Simulation summary

Within DD-PBE0 on HSE06 geometries, the complex formed by a substitutional gallium impurity at the aluminum site and a substitutional carbon impurity at the nitrogen site in aluminium nitride (charge 0, spin 1/2, about C1 symmetry, nucleus: Al with 3 N at 1.87 to 1.89 Å and 1 C at 2.04 Å, 2.04 Å from the atom with the most spin) is found to have a quadrupole coupling eQVzz/h of ²⁷Al of 10.4 MHz and a net spin on the atom (in its Voronoi cell) of 0.088 electrons.